DFT results

Crystal & Space group & Method & Result \\
\hline
Sr$_{2}$Cu$_{3}$O$_{5}$ & No. 65 & r2SCAN+U & density 5.61 g/cm³; energy above competing phases 10 meV/atom \\
PbTi(BO$_{3}$)$_{2}$ & No. 148 & hybrid DFT (HSE06) & computed band gap 4.09 eV \\